Calculated properties

α-cristobalite SiO2(101) surface with a single-silanol density of 4.9 nm⁻², reaction O-Hf(C5H5)(NMe2)(OH)* + H2O → O-Hf(C5H5)(OH)2* + HNMe2 (co-reactant's ligand exchange; following O-H* + HfCp(NMe2)3 → O-Hf(C5H5)(NMe2)2* + HNMe2 and then O-Hf(C5H5)(NMe2)2* + H2O → O-Hf(C5H5)(NMe2)(OH)* + HNMe2; the grafted Hf is bonded to one O of the surface), slab model with a 1.63 nm² lateral cell; transition-state theory on rev-vdW-DF2//r2SCAN+rVV10 (remark: r2SCAN+rVV10 missed its lab check on barriers); log rate (base 10, s⁻¹ per free site) with the gas at 1 Torr as the initial state, at 100 °C: 5.0; log rate (base 10, s⁻¹ per free site) with the gas at 1 Torr as the initial state, at 200 °C: 4.0; log rate (base 10, s⁻¹ per free site) with the gas at 1 Torr as the initial state, at 300 °C: 3.3; log rate (base 10, s⁻¹ per free site) with the gas at 1 Torr as the initial state, at 400 °C: 2.9; log₁₀ of the first-order rate constant for reaction from the adsorbed state, in s⁻¹, at 100 °C: 7.7; log₁₀ of the first-order rate constant for reaction from the adsorbed state, in s⁻¹, at 200 °C: 8.4